First-principles data

crystal	system	method	quadrupole coupling eQVzz/h of ⁶⁷Zn [MHz]	net spin on the atom (in its Voronoi cell) [electrons]
ZnO (zinc monoxide)	zinc monovacancy, charge -1, spin 1/2, about Cs symmetry, nucleus: Zn with 4 O at 1.96 to 1.98 Å, 3.56 Å from the atom with the most spin	PBEsol on HSE06 geometries	-1.12	0.002